First-principles data

Task: estimate the r²SCAN+rVV10//rev-vdW-DF2 result for the reaction SiH₃N(CH₃)₂* → SiH₂N(CH₃)₂* + H* on Si-terminated PtSi(011) (axes b < a < c) precovered with 17.7 Pt per nm² (slab cell with a surface area of 1.58 nm²) (remark: the same calculation in rev-vdW-DF2 missed its lab check on clean surfaces' barriers; an adsorbed state may be short-lived; it may split as it lands; the saddle has no imaginary mode on a rigid slab).
Answer: reaction barrier measured from the adsorbed reactant 0.01 eV

Task: estimate the rev-vdW-DF2 result for the reaction Ru(CH2CHCH2)2(cod)* → Ru(CH2CHCH2)(CH2CHCH)(cod)* + H* on Ru(0001) precovered with 7.5 O per nm² (1.59 nm² cell, cod: 1,5-cyclooctadiene) (remark: this method missed its lab check on clean surfaces' barriers).
Answer: reaction barrier measured from the adsorbed reactant 0.67 eV and transition-state energy relative to that on the clean surface, both referenced to the gas phase 0.44 eV

Q: What does optB88-vdW//rev-vdW-DF2 give for the reaction cyclo[CCCHCHCH]* → CHCHCCCH* on Co/Si-terminated CoSi(100) precovered with 16.2 Si per nm² (slab cell with a surface area of 1.17 nm²) (remark: the same calculation in rev-vdW-DF2 missed its lab check on clean surfaces' barriers; the surface itself rearranges; the layer rearranges into a lower form than its reference; the barrier may be far too high, as the path may not begin at the reactant's lowest pose; the layer is metastable)?
A: The reaction barrier measured from the adsorbed reactant is 2.26 eV.

Q: What does optB88-vdW//rev-vdW-DF2 give for the reaction NHNH* → NHN* + H* on Ir(100) (remark: the same calculation in rev-vdW-DF2 missed its lab check)?
A: The reaction barrier measured from the adsorbed reactant is 1.18 eV and the apparent activation barrier, referenced to the gas-phase reactant is -1.98 eV.

Task: estimate the optB88-vdW//rev-vdW-DF2 result for the reaction Al(C2H5)2(dmap)* → Al(C2H5)(dmap)* + C2H5* on Al/Cu-terminated θ-CuAl2(101) (dmap: 1-dimethylamino-2-propoxide) (remark: the same calculation in rev-vdW-DF2 missed its lab check).
Answer: reaction barrier measured from the adsorbed reactant 0.70 eV and apparent activation barrier, referenced to the gas-phase reactant -1.03 eV

Q: What does RPBE//rev-vdW-DF2 give for the reaction Rh(acac)(cod)* → Rh(cyclo[CCH2CH2CHCHCH2CH2CH])(acac)* + H* on Rh(211) precovered with 7.9 O per nm² (1.78 nm² cell, acac: acetylacetonate, cod: 1,5-cyclooctadiene) (remark: the surface itself rearranges; the reactant is unbound in this method, so this means little)?
A: The reaction barrier measured from the adsorbed reactant is 1.44 eV.

Q: What does RPBE//rev-vdW-DF2 give for the reaction cyclo[CCCCHCH]* → CCHCHCC* on Al-terminated D023-ZrAl3(110)?
A: The reaction barrier measured from the adsorbed reactant is 0.90 eV.

Task: estimate the optB88-vdW//rev-vdW-DF2 result for CH₂CN* dissociation to CHCN* + H* on the RuAl(110) surface exposing both Al and Ru (remark: the same calculation in rev-vdW-DF2 missed its lab check).
Answer: reaction barrier measured from the adsorbed reactant 0.96 eV